At the PW91 level, Zn3CdTe4 (P-43m) shows a maximum phonon frequency at Γ (simulation cell) of 185.9 1/cm and an E_mix (ref. ZnTe and CdTe, both F-43m) of 8.454 meV/atom.